double perovskite Ba$_{2}$DySbO$_{6}$ | PBEsol+SOC | net magnetization: 0.49 μ_B/atom
CrGaAl$_{2}$ (No. 139) | BEEF-vdW | net magnetization: 0.00 μ_B/atom
Ba$_{2}$CoAuN$_{2}$ (No. 47), in the Ba$_{2}$CoCuN$_{2}$ lattice | r2SCAN | net magnetization: 0.00 μ_B/atom
K$_{3}$FeO$_{4}$ (No. 139) | LAK | net magnetization: 0.62 μ_B/atom
HfVPb$_{3}$S$_{10}$ (No. 156), in the HfVSn$_{3}$S$_{10}$ lattice | r²SCAN+D3(BJ) | net magnetization: 0.07 μ_B/atom
TaCoSi (No. 216), in the WCoSi lattice | WC | net magnetization: 0.00 μ_B/atom
V3Se2Te4 (P3m1), spins ferromagnetic | MGGAC | net magnetization: 0.34 μ_B/atom
Ni2Co4Al3 (P-3m1), on the lattice of Ti2Co4Al3 | PBEsol | net magnetization: 0.54 μ_B/atom
V$_{3}$As$_{2}$ (No. 83) | optB88-vdW+SOC | net magnetization: 0.18 μ_B/atom
Sr$_{2}$Ni$_{3}$O$_{5}$ (No. 71) | r2SCAN | net magnetization: 0.40 μ_B/atom
TiFe$_{3}$Al$_{2}$ (No. 123), biaxially strained by -2.4% in the (001) plane | AM05 | net magnetization: 0.21 μ_B/atom
FeCuSi (P63/mmc) | LDA (remark: not the ground state) | net magnetization: 0.32 μ_B/atom
CrMnO$_{3}$ (No. 33) | PBE+U | net magnetization: 1.40 μ_B/atom
Nb$_{3}$MnSi$_{2}$Sn$_{2}$ (No. 187), in the Nb$_{3}$TiSi$_{2}$Sn$_{2}$ lattice | HSEsol | net magnetization: 0.33 μ_B/atom
Mn$_{2}$O$_{3}$ (No. 148), biaxially strained by -1% in the (0001) plane | HSE06 | net magnetization: 1.60 μ_B/atom
CmO2 (Fm-3m), -1.5% biaxial strain in the (111) plane | r2SCAN | net magnetization: 2.00 μ_B/atom
CoCu$_{7}$ (No. 225) | MS1 (remark: not the ground state) | net magnetization: 0.23 μ_B/atom
Mo$_{5}$CrN$_{6}$ (No. 12) | r2SCAN | net magnetization: 0.27 μ_B/atom
Fe$_{2}$Pt$_{3}$Ni$_{2}$ (No. 8) | vdW-DF-C09 | net magnetization: 1.14 μ_B/atom
Mn$_{3}$Cu$_{2}$Ag$_{3}$ (No. 71), in the Mn$_{3}$Cu$_{2}$Zn$_{3}$ lattice | PBEsol | net magnetization: 1.31 μ_B/atom
Gd3O (P6322) | optPBE-vdW | net magnetization: 5.66 μ_B/atom
MnSbS2Br (C2/m), -3% biaxial strain in the (001) plane, other dimensions held | LDA | net magnetization: 1.00 μ_B/atom
MoP2 (Pa-3) | WC (remark: doubtful: the run may have ended in a false, metastable or unconverged electronic or spin state) | net magnetization: 0.00 μ_B/atom
Fe$_{3}$Pt$_{2}$Pd$_{3}$ (No. 115) | WC | net magnetization: 1.35 μ_B/atom